Simulation summary

## ZnGa2SnN4 [I-4]
PET-OMAD-S (machine-learned potential) results
enthalpy of formation: -0.34 eV/atom

## monoclinic Fr2CsK3Br6 [C2/m, no. 12]
r²SCAN+D4+SOC results
remark: doubtful: it includes the strain energy of another functional's geometry
enthalpy of formation: -2.10 eV/atom

## orthorhombic Ba2Bi2O7 [Imma, no. 74]
r²SCAN+D3(BJ) results
enthalpy of formation: -1.88 eV/atom

## tetragonal Ta2Pd3Ag [P4mm, no. 99]
BEEF-vdW results
enthalpy of formation: -0.16 eV/atom

## orthorhombic Hg4ZnSe2Te3 [Imm2, no. 44]
PBEsol+D3(BJ) results
remark: doubtful: it includes the strain energy of another functional's geometry
enthalpy of formation: -0.13 eV/atom

## monoclinic Cu2ZnIn2Se2S3 [Cm, no. 8]
PBEsol results
enthalpy of formation: -0.52 eV/atom

## rhombohedral Hg4ZnS2Te3 [R3m, no. 160]
r²SCAN+rVV10 results
enthalpy of formation: -0.24 eV/atom

## tetragonal B2PAs [P-4m2, no. 115]
TM results
enthalpy of formation: -0.20 eV/atom

## SnPbGe3Si3 [Pm]
LDA results
enthalpy of formation: 0.18 eV/atom

## tetragonal Ti3Rh2Ag [P4/mmm, no. 123]
PBEsol results
enthalpy of formation: -0.48 eV/atom

## monoclinic ScSeO3Cl [P21/m, no. 11]
LDA results
remark: doubtful: it includes the strain energy of another functional's geometry
enthalpy of formation: -2.19 eV/atom

## Zn4S2SeTe [C2/m]
PBEsol results
enthalpy of formation: -0.39 eV/atom

## LaScAs [P4/nmm]
LDA results
enthalpy of formation: -1.06 eV/atom

## monoclinic Sn2Si7Ge [Cm, no. 8]
SCAN results
remark: doubtful: it includes the strain energy of another functional's geometry
enthalpy of formation: 0.11 eV/atom

## tetragonal Ti8Mo2CuNi [I4/mmm, no. 139]
PET-OMat-S (machine-learned potential) results
enthalpy of formation: -0.09 eV/atom

## rhombohedral AgSn2 [R-3m, no. 166]
HSE06 results
enthalpy of formation: 0.10 eV/atom